Simulation summary

Crystal	Case	Method	Result
m-HfO₂ (P21/c)	epitaxially strained to the (011) plane of the polar phase at -1% biaxial strain, in its own lowest-energy orientation	r²SCAN+rVV10	mean Born effective charge of Hf 5.17 e; mean Born effective charge of O -2.58 e
polar o-phase of Hf₀.₅Zr₀.₅O₂ (Pca2₁)	(001) film, equibiaxial strain +1%, one SQS realization, cell contents Hf₁₆Zr₁₆O₆₄	r²SCAN+rVV10	mean Born effective charge of Hf 5.24 e; mean Born effective charge of Zr 5.33 e; mean Born effective charge of O -2.64 e